Simulation summary

With PBE0-D3(BJ)//ωB97X-D3(BJ), we obtain for the dissociative attachment process e + SbOBr → Br + SbO⁻ in the gas phase (remark: not checked against measurements) a thermochemical threshold at 0 K of 1.31 eV.

With B2GP-PLYP-D3(BJ)//ωB97X-D3(BJ), we obtain for the gas-phase dissociative ionization e⁻ + FeCl2(CO)2 → FeCl(CO)2⁺ + Cl + 2 e⁻ (remark: not checked against measurements) a thermochemical threshold at 0 K of 11.08 eV.

Calculations on the gas-phase dissociative ionization e⁻ + S2Cl2 → SSCl + Cl⁺ + 2 e⁻ (parent molecule: disulfur dichloride) with B2GP-PLYP-D3(BJ)//ωB97X-D3(BJ) (remark: not checked against measurements) yield a thermochemical threshold at 0 K of 14.94 eV.

Calculations on the gas-phase ion-pair formation e⁻ + MgHEt → MgEt⁺ + H⁻ + e⁻ with PBE0-D3(BJ)//ωB97X-D3(BJ) (remark: not checked against measurements) yield a thermochemical threshold at 0 K of 8.64 eV.

Calculations on the dipolar dissociation (DD) channel e⁻ + IrH(CO)2 → H⁻ + [Ir(CO)2]⁺ + e⁻ (gas phase) with PBE0-D3(BJ)//ωB97X-D3(BJ) (remark: not checked against measurements; a ground state's spin is unsure) yield a thermochemical threshold at 0 K of 10.63 eV.

Calculations on the gas-phase dissociative ionization e⁻ + MeCH=NH → CH3CNH⁺ + H + 2 e⁻ (parent molecule: ethanimine) with r2SCAN-D4//ωB97X-D3(BJ) yield a thermochemical threshold at 0 K of 10.21 eV.

With CCSD(T)//ωB97X-D3(BJ), we obtain for electron-induced dipolar dissociation (DD) of an isolated IrH molecule into Ir⁺ and H⁻ (remark: not checked against measurements; includes a large, rough spin-orbit shift; a ground state's spin is unsure) a thermochemical threshold at 0 K of 11.01 eV.

With B2GP-PLYP-D3(BJ)//ωB97X-D3(BJ), we obtain for the gas-phase dissociative electron attachment e⁻ + SiF2(NEtMe) → SiF(NEtMe) + F⁻ (remark: not checked against measurements) a thermochemical threshold at 0 K of 1.13 eV.

Calculations on the gas-phase dissociative ionization e⁻ + GaF3(CO) → GaF3⁺ + CO + 2 e⁻ with B2GP-PLYP-D3(BJ)//ωB97X-D3(BJ) (remark: not checked against measurements) yield a thermochemical threshold at 0 K of 14.59 eV.

Calculations on the gas-phase dissociative ionization e⁻ + MoO2Et → Mo(O)Et + O⁺ + 2 e⁻ with ωB97M-V//ωB97X-D3(BJ) (remark: not checked against measurements) yield a thermochemical threshold at 0 K of 20.43 eV.

With r2SCAN-D4//ωB97X-D3(BJ), we obtain for the gas-phase dissociative electron attachment e⁻ + IrH(PF3)3 → Ir(PF3)3 + H⁻ (remark: not checked against measurements) a thermochemical threshold at 0 K of 2.73 eV.

With r2SCAN-D4//ωB97X-D3(BJ), we obtain for the gas-phase dissociative electron attachment e⁻ + InMe2Et → InMe2 + C2H5⁻ (remark: not checked against measurements) a thermochemical threshold at 0 K of 2.60 eV.

Calculations on the gas-phase dissociative electron attachment e⁻ + ZnHMe → ZnMe⁻ + H with ωB97M-V//ωB97X-D3(BJ) (remark: not checked against measurements) yield a thermochemical threshold at 0 K of 2.60 eV.

With B2GP-PLYP-D3(BJ)//ωB97X-D3(BJ), we obtain for the dissociative attachment process e + ZrFCl3 → F + ZrCl3⁻ in the gas phase (remark: not checked against measurements; a ground state's spin is unsure; spin-contaminated) a thermochemical threshold at 0 K of 5.20 eV.

With PBE0-D3(BJ)//ωB97X-D3(BJ), we obtain for the gas-phase dissociative ionization e⁻ + CrI3 → CrI2⁺ (rearranged) + I + 2 e⁻ (remark: not checked against measurements; includes a large, rough spin-orbit shift) a thermochemical threshold at 0 K of 10.45 eV.

With CCSD(T)//ωB97X-D3(BJ), we obtain for the gas-phase ion-pair formation e⁻ + ZrO(OH)2 → ZrO(OH)⁺ + OH⁻ + e⁻ (remark: not checked against measurements) a thermochemical threshold at 0 K of 10.18 eV.

With B2GP-PLYP-D3(BJ)//ωB97X-D3(BJ), we obtain for the gas-phase dissociative ionization e⁻ + ZnMe(SiH3) → ZnMe⁺ + SiH3 + 2 e⁻ (remark: not checked against measurements) a thermochemical threshold at 0 K of 10.16 eV.

Calculations on the gas-phase dissociative ionization e⁻ + SiHMe(OEt)2 → SiH(OEt)2 + CH3⁺ + 2 e⁻ with r2SCAN-D4//ωB97X-D3(BJ) (remark: not checked against measurements) yield a thermochemical threshold at 0 K of 13.86 eV.

Calculations on the gas-phase dissociative electron attachment e⁻ + TiF(NH2) → TiF + NH2⁻ with CCSD(T)//ωB97X-D3(BJ) (remark: not checked against measurements) yield a thermochemical threshold at 0 K of 3.47 eV.

With B2GP-PLYP-D3(BJ)//ωB97X-D3(BJ), we obtain for the dissociative attachment process e + HfCl2I → I + HfCl2⁻ in the gas phase (remark: not checked against measurements; includes a large, rough spin-orbit shift) a thermochemical threshold at 0 K of 2.44 eV.

Calculations on the gas-phase dissociative ionization e⁻ + InMe2(O2CH) → InMe(O2CH)⁺ + CH3 + 2 e⁻ with ωB97M-V//ωB97X-D3(BJ) (remark: not checked against measurements) yield a thermochemical threshold at 0 K of 9.55 eV.

With CCSD(T)//ωB97X-D3(BJ), we obtain for the dipolar dissociation (DD) channel e⁻ + IrO2(OH)2 → O⁻ + [IrO(OH)2]⁺ + e⁻ (gas phase) (remark: not checked against measurements; some of this molecule's thresholds have a large triples correction) a thermochemical threshold at 0 K of 11.00 eV.

With CCSD(T)//ωB97X-D3(BJ), we obtain for dissociative electron ionisation of an isolated SiFCl2 molecule giving neutral SiCl2, F⁺ and 2 outgoing electrons (remark: not checked against measurements) a thermochemical threshold at 0 K of 21.95 eV.

Calculations on the gas-phase dissociative ionization e⁻ + SnEt → Sn⁺ + C2H5 + 2 e⁻ with PBE0-D3(BJ)//ωB97X-D3(BJ) (remark: not checked against measurements) yield a thermochemical threshold at 0 K of 9.15 eV.